| crystal | system | functional | remark | result |
|---|---|---|---|---|
| dissociative step Si₂H₆* → 2 SiH₃* on the Si-terminated CoSi₂(111) slab precovered to 9.9 Cl nm⁻² | simulation cell of 1.12 nm² in the surface plane | optB88-vdW//rev-vdW-DF2 | the same calculation in rev-vdW-DF2 missed its lab check on clean surfaces' barriers; the surface itself rearranges; the layer has a lower arrangement that the search missed; the layer rearranges into a higher form than its reference, and a lower one may exist; may include a further rebuilding of the surface; no saddle, and the path may rise further | E_a along the proposed path (from the adsorbed reactant) 4.21 eV |
| the reaction MoO2Br2* → MoOBr2* + O* on Mo/Si-terminated tetragonal MoSi2(110) | - | optB88-vdW//rev-vdW-DF2 | the same calculation in rev-vdW-DF2 missed its lab check; it probably has a faster way to split; no saddle, as the path falls straight to the products | E_a along the proposed path (from the adsorbed reactant) 0.22 eV; E_max(proposed path) − E(gas-phase reactant) -3.76 eV |
| the reaction Cu(iPr-amd)* → Cu* + iPr-amd* on Al-terminated θ-CuAl2(001) precovered with 16.4 H per nm² | 1.83 nm² cell, iPr-amd: N,N'-diisopropylacetamidinate | rev-vdW-DF2 | this method missed its lab check on clean surfaces' barriers; the surface itself rearranges; the layer rearranges into a higher form than its reference, and a lower one may exist; may include a further rebuilding of the surface; the barrier may be far too high, as the top wasn't joined to the reactant; no saddle, as the path falls straight to the products | E_a along the proposed path (from the adsorbed reactant) 1.50 eV |
| reaction AlCl3* → AlCl2* + Cl* on Al-terminated γ-TiAl(110) precovered with 3.7 CH3CH(CH3)O per nm² | simulation cell of 1.37 nm² in the surface plane | RPBE//rev-vdW-DF2 | the layer rearranges into a higher form than its reference, and a lower one may exist; an adsorbed state may be short-lived; the search may have missed a lower arrangement of the layer; no saddle, as the path falls straight to the products; the reactant is unbound in this method, so this means little | E_a along the proposed path (from the adsorbed reactant) 0.36 eV |
| Ir(cyclo[CCH₂CH₂CHCHCH₂CH₂CH])(methylcyclopentadienyl)* → Ir(methylcyclopentadienyl)* + cyclo[CCH₂CH₂CHCHCH₂CH₂CH]* on the Ir(100) surface | - | rev-vdW-DF2 | this method missed its lab check; an adsorbate's ring lies on the surface, and has nearly left its metal; a much lower path may exist; no saddle, and the path may rise further | E_a along the proposed path (from the adsorbed reactant) 1.09 eV |
| surface reaction HCOOH(ads) → COOH(ads) + H(ads) on Cp-covered Ru(101̄5) (1.8 Cp nm⁻²) | simulation cell of 1.69 nm² in the surface plane | RPBE//rev-vdW-DF2 | no saddle, as the path falls straight to the products | E_a along the proposed path (from the adsorbed reactant) 0.02 eV; maximum energy along the proposed path relative to the separately adsorbed products 0.64 eV |
| SiH₃SiHSiH₃* → SiH₃SiH* + SiH₃* on Si/Ti-terminated Ti₅Si₃(0001) | - | optB88-vdW//rev-vdW-DF2 | the same calculation in rev-vdW-DF2 missed its lab check; the program warned about an electronic state; the barrier may be far too high, as the top wasn't joined to the reactant; no saddle, as the path falls straight to the products | E_a along the proposed path (from the adsorbed reactant) 0.57 eV |
| conversion of the ring species cyclo[C(CH₃)(NCH₃)N(CH₃)SiH]* to cyclo[C(CH₃)(NCH₃)N(CH₃)Si]* with release of H* onto Ni(111) | - | optB88-vdW//rev-vdW-DF2 | the same calculation in rev-vdW-DF2 missed its lab check; no saddle was found on the path | E_a along the proposed path (from the adsorbed reactant) 0.00 eV |